Ru diffusion along the coincident-site Rh(111)/Al₂O₃(0001) heterointerface (Al-terminated α-Al₂O₃), 3:1 coincidence cell, rotation angle 30°, Al₂O₃ strained by -2.2% and -2.2% by RPBE (remark: the same calculation in r2SCAN missed its lab check; an idealized interface; not relaxed in its magnetic state; the cell's two interfaces act on each other across the thin layer) => energy difference between the substitutional Ru–vacancy pair on Rh sites and the most stable state of Ru there 0.89 eV